According to DFT-PBEsol, Mn2FeNi [Pmm2] has a mass density of 9.182 g/cm³, an average nearest-neighbor distance of 2.398 angstrom, a Fe–neighbour distance averaged over the 12 closest atoms of 2.427 angstrom and a Ni–neighbour distance averaged over the 12 closest atoms of 2.429 angstrom.
According to N12-SX, Al3AsP2 [P3m1] has a calculated band gap of 2.14 eV.
At the DFT-r2SCAN level, Br3ClF4K2Ti2 [I4mm] shows a formation energy per atom of -2.69 eV per atom.
At the r²SCAN-L level, CdZr2Au3 [P4/mmm] shows a mean density of states in a window of roughly ±0.2 eV centred on EF of 0.774 states/eV per atom.
At the evGW@r²SCAN level, Br2H4O2Zn [C2/m] shows a calculated band gap of 6.86 eV.
According to DFT-PBEsol, CdKLiTe2 [P3m1] has an average electron effective mass of 0.13 m0.
At the DFT-r2SCAN level, Al2InNP2 [Imm2] (at 4 GPa) shows a mean atomic volume of 17.6 Å3/atom.
According to vdW-DF-C09, Cu3O [P6322] has a mean atomic volume of 11.1 Å3/atom.